According to B3LYP-D4/C-PCM with no outer waters, [Sb(C6H5O7)(OH)3]⁻ dissolved in water (octahedral, singlet, ligand bound by 1 alcohol O and 2 carboxyl O, protonated at carboxyl O; ligand, in any protonation state: citrate) has a Sb–O (ligand alcohol) bond distance of 2.000 Å, a shortest Sb–O(carboxyl) bond length of 2.093 Å, a maximum Sb–O(carboxyl) bond distance of 2.127 Å, a shortest antimony–hydroxide bond length of 1.975 Å and a longest Sb–O(hydroxide) bond length of 1.982 Å.